Computed values

formula; space group; system; functional; result
SnIrBr5; P21; -; HSE06; computed direct gap Eg^dir 2.96 eV
TiTl2Li6O6; R-3; -; PBEsol; total magnetic moment per atom 0.00 μB/atom
AlBa3O3NHF; Cmce; -; r²SCAN+rVV10; total magnetic moment per atom 0.00 μB/atom
NiN2O6; R-3; (02-21) surface; r²SCAN+U+rVV10; E_surf 0.45 J m-2